DFT results

According to PBEsol, Cd3MgS4 (space group R3m) has a formation enthalpy of -0.82 eV per atom.

At the WC level, yttrium diselenide (space group No. 71) (remark: doubtful: it includes the strain energy of another functional's geometry) shows a formation enthalpy of -1.67 eV per atom.

According to r2SCAN, ZrCrV₄C₂ (space group No. 38) ((1+1) SL) has a formation enthalpy of -0.23 eV per atom.

According to HSE06, WRe4Al (space group F-43m) has a formation enthalpy of 0.29 eV per atom.

According to PBEsol, GdScCu₄ (space group No. 53) ((2+2) SL) has a formation enthalpy of -0.21 eV per atom.

At the HSE06 level, Fe₃CuBi₂Sb₂Te₄ (space group No. 1) ((2+2) SL) (remark: not the ground state; doubtful: it includes the strain energy of another functional's geometry) shows a formation enthalpy of 0.01 eV per atom.

According to r2SCAN, Zr2TiSnS2Se6 (space group Cm) (1 + 1 superlattice) (remark: doubtful: it includes the strain energy of another functional's geometry) has a formation enthalpy of -1.22 eV per atom.

According to PBEsol, LuScNAs (space group No. 10) ((1+1) SL) has a formation enthalpy of -1.50 eV per atom.

At the BEEF-vdW level, CdRu₂P (space group No. 63) (remark: doubtful: it includes the strain energy of another functional's geometry) shows a formation enthalpy of -0.26 eV per atom.

At the LDA level, rock-salt tin monotelluride (space group No. 225) shows a formation enthalpy of -0.27 eV per atom. As measured, it has a formation enthalpy of -61 kJ/mol (cubic).

At the LDA level, LaPd₂SbP (space group No. 129) (remark: doubtful: it includes the strain energy of another functional's geometry) shows a formation enthalpy of -1.00 eV per atom.

At the rev-vdW-DF2 level, rubidium fluoride (space group No. 63) shows a formation enthalpy of -2.73 eV per atom. In the lab, RbF (Fm-3m) shows a formation enthalpy of -133.23 kcal/mol (298 K).

According to r2SCAN, HfNbSi2C4 (space group Pm) (2 + 2 superlattice) has a formation enthalpy of -0.15 eV per atom.

According to PET-OMAD-S (machine-learned potential), Y₄PdAuPb₂ (space group No. 6) ((1+1) SL) has a formation enthalpy of -0.74 eV per atom.

According to LDA, FeCo₂Ir₂ZnGa₂ (space group No. 123) ((2+2) SL) has a formation enthalpy of -0.25 eV per atom.

At the PBEsol level, LaYNi₂Au (space group No. 38) ((3+3) SL) shows a formation enthalpy of -0.56 eV per atom.